NaAlO2 (Pna21), (010) surface, 10.6 Å film by PBE => electron affinity 2.6 eV